DFT results

crystal & space group & theory & remark & result \\
\hline
Cu₂HgBr₂I₂ & P1, no. 1 & GFN1-xTB (tight binding) & without LO-TO splitting & ω_max(Γ) 187 cm^-1 \\
Y₂O₂IBr & C2/m, no. 12 & r²SCAN+rVV10 & - & hole effective mass (harmonic mean over directions) 0.793 m_e; energy of mixing ΔE_mix (reference states: YOBr and YOI, both in space group R-3m) -3.115 meV per atom \\